Calculated properties

Ti on Si's site in orthorhombic SiS2 (Ibam) (in the growth that favours it most) was studied in r²SCAN+rVV10 with HSE06 band edges, where its formation energy for E_F in the middle of the band gap equals 0.89 eV.
Within r²SCAN with HSE06 band edges, the point defect O_P in magnesium silicon phosphide (Pna2_1) (site 4a at 0.05 0.61 0.36) is found to have a number of unpaired electrons in the +1 charge state of 0.00, a number of unpaired electrons in the 0 charge state of 1 and a number of unpaired electrons in the -1 charge state of 0.00.